Simulation summary

compound, system, theory, remark, Bader charge of Br (ground state) [e], "Bader charge of Br (with the core hole, counting its charge) [e]", adsorbate's gain of Bader electrons with the core hole (which overstates the charge transfer)
"Mo(110), with half a layer of O in threefold hollows (2×1)", "Br atom (bonded to Hf) of intact adsorbed HfBr4, coverage 0.89 per nm²", r²SCAN on r²SCAN+rVV10 geometries, "partly dissociated, with a bond stretched by over 18%", -0.58, 0.06, 0.70